Calculated properties

the ligand dissociation step (cyclo[C(CH$_2$)CHCHCHCH])Ir(CHD)(ad) → cyclo[C(CH$_2$)CHCHCHCH](ad) + Ir(CHD)(ad) on the (111) facet of Ir (chd: 1,3-cyclohexadiene) was studied in rev-vdW-DF2 (remark: this method missed its lab check), where its reaction barrier measured from the adsorbed reactant equals 0.34 eV.